{"compound": "lanthanum nickel phosphide LaNiP", "space_group": "P6_3/mmc", "method": "r2SCAN meta-GGA", "ΔH_f [eV/atom]": -1.26}
{"compound": "calcium palladium silicide CaPd2Si2", "space_group": "I4/mmm", "method": "r2SCANh", "ΔH_f [eV/atom]": -0.84}
{"compound": "B4O12SnSr2Zr", "space_group": "R-3", "method": "HSE06 hybrid DFT", "ΔH_f [eV/atom]": -2.78}
{"compound": "calcium palladium phosphide CaPd3P", "space_group": "P4/nmm", "method": "r2SCAN meta-GGA", "ΔH_f [eV/atom]": -0.85}
{"compound": "titanium vanadium germanide Ti3V2Ge3", "space_group": "P6_3/mcm", "system": "spin polarization neglected", "method": "r2SCAN+rVV10", "ΔH_f [eV/atom]": -0.69}
{"compound": "Tb3Al", "space_group": "Pm-3m", "method": "r2SCAN meta-GGA", "ΔH_f [eV/atom]": -0.23}
{"compound": "BNi4Pt12Si16", "space_group": "Pm", "system": "spin polarization neglected", "method": "r2SCAN meta-GGA", "ΔH_f [eV/atom]": -0.50}
{"compound": "nickel beryllium silicide Ni7BeSi16", "space_group": "Fm-3m", "method": "r2SCAN meta-GGA", "ΔH_f [eV/atom]": -0.26}
{"compound": "strontium tin selenide SrSn3Se4", "space_group": "Cmmm", "method": "r2SCAN+rVV10", "ΔH_f [eV/atom]": -0.90}
{"compound": "ilmenite-type CuO3V", "space_group": "R-3", "method": "r2SCAN+rVV10", "ΔH_f [eV/atom]": -1.97}
{"compound": "yttrium ruthenium germanide Y3RuGe3", "space_group": "C2/m", "method": "r2SCAN meta-GGA", "ΔH_f [eV/atom]": -0.91}
{"compound": "La-Cu-In compound LaCuIn", "space_group": "P-62m", "method": "r2SCAN meta-GGA", "ΔH_f [eV/atom]": -0.46}
{"compound": "BN", "space_group": "Fmm2", "method": "r2SCAN+rVV10", "ΔH_f [eV/atom]": -1.41, "observed": "BN (phase not stated): formation enthalpy = -254.4 kJ/mol (298 K)"}
{"compound": "iron gallium germanide Fe3Ga2Ge4", "space_group": "Cm", "system": "spin polarization neglected", "method": "r2SCAN meta-GGA", "ΔH_f [eV/atom]": 0.17}
{"compound": "In31PdSe32Te16", "space_group": "P1", "method": "r2SCAN+rVV10", "ΔH_f [eV/atom]": -0.55}
{"compound": "terbium beryllium germanide Tb3Be2Ge4", "space_group": "C2/m", "method": "r2SCAN meta-GGA", "ΔH_f [eV/atom]": -0.67}